First-principles data

With HSE06 on r²SCAN+rVV10 geometries, we obtain for a (100)-oriented TiO2/SnO2 superlattice in the rutile structure (3 and 3 cation planes in turn, stress-free) (remark: not checked against measurements) a relative energy vs. 0.5 rutile TiO2 + 0.5 rutile SnO2 of 67.0 meV per formula unit.